Simulation summary

crystal, space group, case, experiment, method, remark, result
ordered Cd0.5Hg0.5S, Pmn21, "(100) face, 6.3 Å thick film", -, HSE06@PBE, -, VBM depth below vacuum 6.59 eV
B-Ta2O5, C2/c, "neutral O vacancy (site 1 of 3), 28-atom cell", undoped Ta2O5 (phase not stated): band gap = 3.85 eV (crystalline), HSE06@PBE, -, calculated widest DOS gap near the Fermi level EF 2.695 eV; calculated E_LUMO − E_HOMO 2.086 eV
W2MoN3, R32, -, -, r²SCAN, -, average DOS within approximately ±0.4 eV of the Fermi level 0.523 states/eV per atom
211 MAX phase AlNb2C, -, "B_C center, 1/8 substitution", -, GGA-PBEsol, -, substitution energy E_sub 0.43 eV
FeSi-type OsSi, P213, "(001) face, 9.5 Å thick film", -, GGA-PBEsol, -, surface formation energy 2.99 J m⁻²
brunogeierite (GeFe2O4), -, -, -, GGA-PBEsol, -, magnetization M 1.14 μB/atom
Na4Pd3AuPb4, C222, "neutral Na vacancy, 24-atom cell", -, GGA-PBEsol, -, mean radial displacement of the defect's first coordination shell (positive outward) -0.071 angstrom; maximum change in position of a host atom 0.653 angstrom
Sr3As4, Fdd2, -, -, PBE+D3(BJ), doubtful: it includes the strain energy of another functional's geometry, ΔEf -0.95 eV atom⁻¹